Simulation summary

Cs2PdC2 (space group P-3m1), (11-20) surface; r2SCAN meta-GGA; surface energy 0.31 J/m2
AgCuHgGeTe4 (space group I-4), (2 1 3) surface; r2SCAN meta-GGA; surface energy 0.34 J/m2
NaTbP2S6 (space group P-1), (0 1 1) surface; r2SCAN meta-GGA; surface energy 0.14 J/m2
Mg3Se2S (space group Cc), (0 1 0) surface; r2SCAN+rVV10; surface energy 0.69 J/m2
Zn2GaO2N (space group P63mc), (11-20) surface; r2SCAN meta-GGA; surface energy 1.45 J/m2
NaAu4In2 (space group I4/mmm), (1 0 1) surface; r2SCAN meta-GGA (remark: perhaps lowered by a distortion); surface energy 0.51 J/m2
Cs2NaGaP2 (space group Ibam), (0 1 0) surface; r2SCAN+rVV10; surface energy 0.18 J/m2
Ag2MgGeO4 (space group Pc), (1 0 1) surface; r2SCAN meta-GGA (remark: may be polar); surface energy 0.96 J/m2
half-Heusler lithium zinc phosphide, (2 1 1) surface; r2SCAN meta-GGA; surface energy 0.89 J/m2
C15 HfNi2 (space group Fd-3m), (110) surface, no spin; r2SCAN meta-GGA; surface energy 2.39 J/m2
AuCd7Sb16 (space group I222), (0 1 0) surface; r2SCAN+rVV10; surface energy 0.41 J/m2
W(N3)6 (tungsten hexaazide) (space group P-3), (2-1-11) surface; r2SCAN+rVV10 (remark: perhaps lowered by a distortion); surface energy 0.14 J/m2
Ge5Se6 (space group C2/m), (1 1 0) surface; r2SCAN meta-GGA; surface energy 0.15 J/m2
Ta2Nb3O12 (space group Pbcn), (100) surface; r2SCAN meta-GGA; surface energy 0.61 J/m2
LuRh3C (space group Pm-3m), (111) surface; r2SCAN+rVV10; surface energy 2.31 J/m2
Cu3Nb2O8 (space group P-1), (0 1 0) surface; r2SCAN+rVV10; surface energy 1.09 J/m2
Zn3(AsO4)2 (zinc arsenate) (space group P21/c), (0 0 1) surface; r2SCAN meta-GGA; surface energy 0.64 J/m2
Fe3Ir4 (space group I4/mmm), (1 0 5) surface; r2SCAN meta-GGA; surface energy 2.38 J/m2
Y2Pt3In5 (space group Cmc21), (1 0 0) surface; r2SCAN meta-GGA; surface energy 1.17 J/m2
YGa2 (space group P6/mmm), (11-20) surface; r2SCAN+rVV10; surface energy 1.57 J/m2
HfNb2Re (space group Immm), (0 1 3) surface; r2SCAN meta-GGA; surface energy 2.63 J/m2
CdI2-type rhodium ditelluride, (0001) surface; r2SCAN+rVV10; surface energy 0.41 J/m2
Ca35RuN12Te18 (space group P1), (010) surface; r2SCAN+rVV10 (remark: may be polar); surface energy 0.92 J/m2
Y2Si (space group Pnma), (001) surface; r2SCAN meta-GGA; surface energy 1.10 J/m2
ZrCoGe (space group Pnma), (201) surface; r2SCAN meta-GGA; surface energy 2.01 J/m2
Mg4Sb2Te (space group I-42d), (1 0 1) surface; r2SCAN+rVV10; surface energy 0.61 J/m2
CrF3 (chromium(III) fluoride) (space group R-3c), (01-12) surface; r2SCAN+U; surface energy 0.99 J/m2
La7Ta8VO8N16 (space group P1), (1 0 0) surface; r2SCAN meta-GGA (remark: may be polar); surface energy 1.49 J/m2
ScPdSn (space group P-62c), (10-11) surface; r2SCAN meta-GGA; surface energy 1.23 J/m2
ScZr3N4 (space group Cmmm), (0 1 0) surface; r2SCAN meta-GGA; surface energy 1.55 J/m2
V5Si (space group Cmmm), (0 1 0) surface; r2SCAN meta-GGA; surface energy 2.26 J/m2
columbite-type magnesium metavanadate (space group Pbcn), (3 1 1) surface; r2SCAN meta-GGA; surface energy 0.83 J/m2